formula & system & functional & remark & result \\
\hline
bare W(110) slab & (cyclopentadienyl)tris(dimethylamido)hafnium adsorbed on a full inhibitor layer of butanethiol (bound by BuSH → C4H9S* + ½ H2; 6.1 per nm²), 1.48 nm² supercell & optB88-vdW//r²SCAN+rVV10 & not checked against measurements & molecular adsorption energy (negative if bound) -0.73 eV \\
bare Ru(0001) slab & reaction Ru(tmm)(CO)3 → Ru(tmm)(CO)2* + CO* (Ru(tmm)(CO)3 = tricarbonyl(trimethylenemethane)ruthenium) at a full inhibitor layer of diethyl sulfide (bound by Et2S → C2H5S* + C2H5*; 2.5 per nm²), 1.57 nm² supercell & optB88-vdW//r²SCAN+rVV10 & not checked against measurements; the inhibitors move aside, over an unknown barrier; the top may be a constrained point on the way into the layer & apparent barrier (transition state vs. separated reactants) 0.37 eV; inhibitor-induced shift in transition-state energy (inhibited minus uninhibited surface, each at its best site) 3.52 eV \\
Co(0001) with 1 ML of H in fcc hollow sites & reaction MoCl5 → MoCl4* + Cl*, 0.84 nm² periodic slab, gas held at 10 Pa & transition-state theory on rev-vdW-DF2//r²SCAN+rVV10 & this method missed its lab check on sticking probabilities; a product has no bond to the surface, and might desorb; a structure isn't fully relaxed; another reaction may be faster; the adsorbed molecule has a nearly broken bond; the product can fall back, so it assumes a further step that takes 1 s; the saddle may be that of another motion & log10 of the net rate per site in s⁻¹ at 150 °C, for this reaction in the absence of competing ones -14.5; log10 of the net rate per site in s⁻¹ at 250 °C, for this reaction in the absence of competing ones -14.0; log10 of the net rate per site in s⁻¹ at 350 °C, for this reaction in the absence of competing ones -13.6; log10 of the net rate per site in s⁻¹ at 450 °C, for this reaction in the absence of competing ones -13.3 \\
clean TiN(100) & dicarbonyl(cyclopentadienyl)(ethyl)ruthenium adsorbed on a full inhibitor layer of acetylacetone (enol) (bound by Hacac → C5H7O2* + ½ H2; 3.4 per nm²), less one molecule per cell,, 1.78 nm² periodic slab, gas held at 10 Pa & transition-state theory on r²SCAN+rVV10 & not checked against measurements; its electronic state is in doubt; with estimated vibrations & log10(equilibrium coverage) of the molecularly adsorbed species at 250 °C, as a fraction of sites and with reactions neglected -10.0 \\
wurtzite CoO(0001) with 5.7 bridging OH per nm² (a model of native cobalt oxide) & reaction C3H9Si* + H2O → C3H10OSi + H* at a full inhibitor layer of (dimethylamino)trimethylsilane (bound by SiMe3(NMe2) + H* → SiC3H9* + C2H7N; 2.8 per nm²), 1.40 nm² supercell & optB88-vdW//r²SCAN+rVV10 & r2SCAN+rVV10 missed its lab check on layers' densities and losses; a higher saddle may lie on the way; a lower path may exist; the saddle covers only part of the step; this method nearly closes the oxide's gap & apparent barrier (transition state vs. separated reactants) 0.77 eV \\
amorphous Si$_3$N$_4$ with surface densities of 4.3 NH$_2$ and 4.3 NH per nm² & H2O adsorbed on a full inhibitor layer of 1,2,4-triazole (bound by triazole + NH2* → C2H2N3* + NH3; 3.4 per nm²), 1.16 nm² supercell & optB88-vdW//r²SCAN+rVV10 & r2SCAN+rVV10 missed its lab check on layers' densities and losses; one patch of a glass that a learned potential made; the slab has a lower form & molecular adsorption energy (negative if bound) -0.75 eV \\
bare Cu(111) slab & tricarbonyl(trimethylenemethane)ruthenium adsorbed on a full inhibitor layer of hexafluoroacetylacetone (enol) (bound by Hhfac → C5HO2F6* + ½ H2; 2.7 per nm²), less one molecule per cell,, 1.48 nm² periodic slab, gas held at 10 Pa & transition-state theory on r²SCAN+rVV10 & not checked against measurements; the inhibitors move aside, over an unknown barrier; with estimated vibrations & log10(equilibrium coverage) of the molecularly adsorbed species at 250 °C, as a fraction of sites and with reactions neglected -1.5 \\
amorphous HfO2 with 6.7 OH per nm² & reaction [CH3S]* + HfCl4 → Cl* + [CH3S]HfCl3 at a full inhibitor layer of methanethiol (bound by MeSH + OH* → CH3S* + H2O; 3.3 per nm²), 1.19 nm² cell & HSE06-D3(BJ)//r²SCAN+rVV10 & not checked against measurements; one patch of a glass that a learned potential made & reaction energy from the separated reactants to the separated products 0.10 eV \\
amorphous Al$_2$O$_3$ surface bearing 7.2 OH groups per nm² & reaction O-H* + InMe3 → O-InMe2* + CH4 (InMe3 = trimethylindium) at a full inhibitor layer of aniline (bound by aniline + OH* → C6H6N* + H2O; 4.5 per nm²), 1.11 nm² periodic slab, gas held at 10 Pa & transition-state theory on r²SCAN+rVV10 & not checked against measurements; one patch of a glass that a learned potential made; the slab has a lower form; with estimated vibrations & log10 of the net rate per site in s⁻¹ at 150 °C, for this reaction in the absence of competing ones -14.1; log10 of the net rate per site in s⁻¹ at 250 °C, for this reaction in the absence of competing ones -12.1; log10 of the net rate per site in s⁻¹ at 350 °C, for this reaction in the absence of competing ones -10.6 \\
amorphous SiO$_2$ surface bearing 4.1 OH groups per nm² & reaction O-[C3H9Si]* + GaMe3 → O-GaMe2* + [C3H9Si]Me (GaMe3 = trimethylgallium) at a full inhibitor layer of (dimethylamino)trimethylsilane (bound by SiMe3(NMe2) + H* → SiC3H9* + C2H7N; 2.8 per nm²), less one molecule per cell,, 1.45 nm² periodic slab, gas held at 10 Pa & transition-state theory on r²SCAN+rVV10 & not checked against measurements; includes a rearrangement of the surface; one patch of a glass that a learned potential made; the slab has a lower form; with estimated vibrations & log10 of the net rate per site in s⁻¹ at 150 °C, for this reaction in the absence of competing ones -20.7; log10 of the net rate per site in s⁻¹ at 250 °C, for this reaction in the absence of competing ones -17.2; log10 of the net rate per site in s⁻¹ at 350 °C, for this reaction in the absence of competing ones -14.7 \\
model ruthenium native oxide, disordered RuO$_2$ on Ru(0001), OH density 3.8 per nm² & reaction O-H* + Hf(NMe2)4 → O-Hf(NMe2)3* + HNMe2 (Hf(NMe2)4 = tetrakis(dimethylamido)hafnium) at a full inhibitor layer of bis(dimethylamino)dimethylsilane (bound by SiMe2(NMe2)2 + H* → SiC4H12N* + C2H7N; 1.9 per nm²), 1.57 nm² supercell & rev-vdW-DF2//r²SCAN+rVV10 & not checked against measurements; its electronic state is in doubt; one patch of a glass that a learned potential made; the top may be a constrained point on the way into the layer & apparent barrier (transition state vs. separated reactants) 0.23 eV; inhibitor-induced shift in transition-state energy (inhibited minus uninhibited surface, each at its best site) 3.02 eV \\
4H-SiC(0001) with each outermost Si atom capped by a single OH & tetrakis(ethylmethylamido)hafnium adsorbed, 1.80 nm² periodic slab, gas held at 10 Pa & transition-state theory on r²SCAN+rVV10 & not checked against measurements; on the hexagonally stacked one of this polytype's two terraces & log10(equilibrium coverage) of the molecularly adsorbed species at 250 °C, as a fraction of sites and with reactions neglected -8.9 \\
H-passivated Si$_{0.5}$Ge$_{0.5}$(100)-(2×1) surface, one H on each dimer atom, against amorphous HfO$_2$ with an OH density of 6.7 per nm² & initial uptake of MoO2Cl2 with no inhibitor, at 10 Pa precursor & transition-state theory on optB88-vdW//r²SCAN+rVV10 (no better than guessing on published processes) & r2SCAN+rVV10 missed its lab check on sticking probabilities; first steps on ideal surfaces, not a film's selectivity; one patch of a glass that a learned potential made; the limits are for a further step that takes 1 s or no time; this approach missed its lab check on selectivity & lower bound on the uptake rate ratio of hydrogen-terminated SiGe to HfO$_2$ at 250 °C (in orders of magnitude) -8.6; lower bound on the uptake rate ratio of hydrogen-terminated SiGe to HfO$_2$ at 400 °C (in orders of magnitude) -8.5; lower bound on the uptake rate ratio of hydrogen-terminated SiGe to HfO$_2$ at 550 °C (in orders of magnitude) -7.5; upper bound on the difference in log10 uptake rate at 250 °C (H-terminated SiGe minus HfO$_2$) -6.2; upper bound on the difference in log10 uptake rate at 400 °C (H-terminated SiGe minus HfO$_2$) -5.8; upper bound on the difference in log10 uptake rate at 550 °C (H-terminated SiGe minus HfO$_2$) -5.4 \\
bare Cu(111) vs. the (0001) face of β-Si$_3$N$_4$ with 6.0 OH and 6.0 NH per nm² & initial uptake of (cyclopentadienyl)trimethoxohafnium with no inhibitor, at 10 Pa precursor & transition-state theory on optB88-vdW//r²SCAN+rVV10 (no better than guessing on published processes) & r2SCAN+rVV10 missed its lab check on sticking probabilities; first steps on ideal surfaces, not a film's selectivity; the slab has a lower form; this approach missed its lab check on selectivity & log₁₀ of the uptake-rate ratio of Cu(111) to hydroxylated Si$_3$N$_4$ at 250 °C -6.0 \\
CoSi$_2$(111) (bare, Si-Co-Si termination) & HfCl4 adsorbed on a full inhibitor layer of butanethiol (bound by BuSH → C4H9S* + H*; 3.6 per nm²), less one molecule per cell,, 1.10 nm² supercell & transition-state theory on r²SCAN+rVV10 & not checked against measurements; with estimated vibrations & Arrhenius parameter E$_a$ of molecular desorption at 250 °C 0.54 eV; log10 of the desorption prefactor of the molecularly adsorbed species in s⁻¹ at 250 °C 16.5; log10 of the first-order rate constant for molecular desorption in s⁻¹ at 150 °C 10.0; log10 of the first-order rate constant for molecular desorption in s⁻¹ at 250 °C 11.3; log10 of the first-order rate constant for molecular desorption in s⁻¹ at 350 °C 12.1 \\
bare Rh(111) & reaction C4H9S* → C4H8 + SH* at a full inhibitor layer of butanethiol (bound by BuSH → C4H9S* + ½ H2; 7.0 per nm²), 0.99 nm² cell & RPBE//r²SCAN+rVV10 & r2SCAN+rVV10 missed its lab check on layers' densities and losses; its electronic state is in doubt; r2SCAN+rVV10's magnetism here may be an artefact & E$_{rxn}$, adsorbed final state -0.35 eV; reaction energy with products at infinite separation -1.00 eV; E$_{des}$ of the gaseous product -0.65 eV \\